Computed values

the surface reaction HCHO_ads → CH2_ads + O_ads on single-crystal Ir(211) was studied in optB88-vdW//rev-vdW-DF2 (remark: not checked against measurements), where its reaction energy for separately adsorbed reactants and products equals -0.67 eV. the reaction Al(CH3CH(CH2)CH3)2(Cp)* → Al(CH3CH(CH2)CH3)2* + (Cp)* on Al-terminated Al3Ta(110) was studied in rev-vdW-DF2 (remark: this method puts whole depositions too far uphill), where its reaction energy for separately adsorbed reactants and products equals -0.64 eV. Within RPBE//r2SCAN+rVV10, the reaction H* + H* → H2(g) (recombinative desorption) at the two atoms of one dimer (Ge-H and Ge-H) on otherwise Cl-covered Ge(001)-2×1 (2.56 nm² cell) (remark: not checked against measurements) is found to have a reaction energy to the separated products of 0.82 eV, a pre-desorption reaction energy (to adsorbed products) of 0.84 eV and an energy required to desorb the gaseous product of -0.02 eV. the surface reaction AlF3_ads → AlF2_ads + F_ads on single-crystal Rh(111) was studied in rev-vdW-DF2 (remark: this method puts whole depositions too far uphill), where its reaction energy for separately adsorbed reactants and products equals 1.06 eV. the reaction Al(N(CH3)2)2(MeCp)* → Al(N(CH3)2)(MeCp)* + N(CH3)2* on Al/Sc-terminated Al3Sc(111) was studied in RPBE//rev-vdW-DF2 (remark: this method puts whole depositions too far uphill), where its reaction energy for separately adsorbed reactants and products equals -0.36 eV. the reaction Ru(C2H5)Cp(CO)2* + O* → Ru(C2H4)Cp(CO)2* + OH* on Ru(0001) was studied in RPBE//rev-vdW-DF2 (remark: this method puts whole depositions too far uphill), where its reaction energy for separately adsorbed reactants and products equals -0.35 eV. the elementary step H2* → 2H* on Mo(110) in the presence of 4.5 N(CH3)2* per nm² (A = 1.12 nm²) was studied in RPBE//rev-vdW-DF2 (remark: not checked against measurements; it may split as it lands), where its reaction energy for separately adsorbed reactants and products equals -1.08 eV. Within optB88-vdW//rev-vdW-DF2, the decomposition of SiH2* into SiH* and H* over Ni/Si-terminated NiSi(010) (lattice constants ordered b < a < c) (remark: not checked against measurements) is found to have a reaction energy for separately adsorbed reactants and products of -0.15 eV. the reaction Mo(Cp)* → Mo* + (Cp)* on Si-terminated hexagonal MoSi2(10-11) was studied in r2SCAN+rVV10//rev-vdW-DF2 (remark: this method puts whole depositions too far uphill), where its reaction energy for separately adsorbed reactants and products equals 2.43 eV. Within optB88-vdW//rev-vdW-DF2, the reaction H2O* + O* → 2 OH* on W(110) (remark: not checked against measurements) is found to have a reaction energy for separately adsorbed reactants and products of -0.03 eV. Within optB88-vdW//rev-vdW-DF2, SiH3F(ads) → SiH2F(ads) + H(ads) on Si-terminated C54-phase TiSi2(111) (remark: not checked against measurements) is found to have a reaction energy for separately adsorbed reactants and products of -0.25 eV. Within HSE06-D3(BJ)//r2SCAN+rVV10, the reaction N-H* + Ru(EtCp)(NC4H4) → N-Ru(EtCp)* + pyrrole (Ru(EtCp)(NC4H4) = (ethylcyclopentadienyl)(pyrrolyl)ruthenium) on amorphous Si3N4 with 4.3 NH2 and 4.3 NH per nm² (1.16 nm² cell) (remark: not checked against measurements; its edge-sharing tetrahedra may be unusually reactive; one patch of a glass that a learned potential made; the slab has a lower form) is found to have a reaction energy from the separated reactants to the adsorbed products of 0.16 eV, a ΔEr for non-interacting reactants going to non-interacting products of 1.42 eV and an energy of desorption of the volatile product of 1.26 eV. the reaction CoCp(CO)2* + H* → Co(CO)2* + CpH* on Si-terminated CoSi2(111) was studied in optB88-vdW//rev-vdW-DF2 (remark: this method puts whole depositions too far uphill), where its reaction energy for separately adsorbed reactants and products equals -0.85 eV. Within RPBE//rev-vdW-DF2, the loss of F from Al(CH3CH(CH2)CH3)3F* to form Al(CH3CH(CH2)CH3)3* + F* on the RhAl(110) facet with a mixed aluminum–rhodium top layer (remark: this method puts whole depositions too far uphill) is found to have a reaction energy for separately adsorbed reactants and products of 0.61 eV. The reaction Ru(C5H5)* + H2 → RuH* + CpH on amorphous SiO2 with 4.1 OH per nm², carrying the product of O-H* + RuCp2 → O-Ru(C5H5)* + CpH (supercell area of 1.45 nm²) was studied in rev-vdW-DF2//r2SCAN+rVV10 (remark: not checked against measurements; one patch of a glass that a learned potential made; the precursor's own reaction is doubtful; the slab has a lower form), where its reaction energy from the separated reactants to the adsorbed products equals 0.09 eV, its ΔEr for non-interacting reactants going to non-interacting products equals 4.14 eV, its E(separated products) − E(separated reactants), with the surface annealed equals 2.95 eV and its energy of desorption of the volatile product equals 4.05 eV. the elementary step CHCCHCHC* → CCHCHC* + CH* on Al-terminated γ-phase TiAl(110) was studied in optB88-vdW//rev-vdW-DF2 (remark: not checked against measurements), where its reaction energy for separately adsorbed reactants and products equals -0.49 eV. SiClF3(ads) → SiClF2(ads) + F(ads) on CoSi(100) with mixed Co/Si termination was studied in RPBE//rev-vdW-DF2 (remark: not checked against measurements), where its reaction energy for separately adsorbed reactants and products equals -0.52 eV. Within r2SCAN+rVV10//rev-vdW-DF2, the surface step CHCHCHO* + O* → CHCHCO* + OH* on the (111) face of copper (remark: not checked against measurements) is found to have a reaction energy for separately adsorbed reactants and products of -0.07 eV. The reaction [C6H4N3]* + MoO2Cl2 → Cl* + [C6H4N3]MoO2Cl at a full inhibitor layer of benzotriazole (bound by benzotriazole + OH* → C6H4N3* + H2O; 3.6 per nm²), less one molecule per cell, on a-Al2O3 (7.2 OH/nm²) (supercell area of 1.11 nm²) was studied in r2SCAN+rVV10 (remark: not checked against measurements; one patch of a glass that a learned potential made; the slab has a lower form), where its reaction energy from the separated reactants to the adsorbed products equals -0.15 eV and its ΔEr for non-interacting reactants going to non-interacting products equals 0.83 eV. Within optB88-vdW//rev-vdW-DF2, SiBr3I(a) → SiBr2I(a) + Br(a) on the Si-terminated (112) face of the tetragonal polymorph of WSi2 (remark: not checked against measurements; an adsorbate has partly split) is found to have a reaction energy for separately adsorbed reactants and products of -1.22 eV. Al–ligand bond cleavage on Al-terminated RuAl(100) (Al(CH3CH(CH2)CH3)Cl* → AlCl* + CH3CH(CH2)CH3*) was studied in rev-vdW-DF2 (remark: this method puts whole depositions too far uphill), where its reaction energy for separately adsorbed reactants and products equals 0.30 eV. the reaction TiNCl3* → TiNCl2* + Cl* on N/Ti-terminated TiN(100) was studied in optB88-vdW//rev-vdW-DF2 (remark: this method puts whole depositions too far uphill), where its reaction energy for separately adsorbed reactants and products equals 0.30 eV. The etch step (*Si)GeHF2 → *SiH + GeF2(g) (GeF2 leaving) on Si(111), with one H on each top Si atom (1.15 nm² cell) was studied in ωB97M-V//r2SCAN+rVV10 (remark: not checked against measurements), where its energy change of the surface reaction up to the adsorbed products, without desorption equals 0.30 eV. the formation of AlF2* and CH3CH(CH2)CH3* from Al(CH3CH(CH2)CH3)F2* on the Al3Ti(110) surface terminated by aluminum was studied in rev-vdW-DF2 (remark: this method puts whole depositions too far uphill), where its reaction energy for separately adsorbed reactants and products equals 0.54 eV.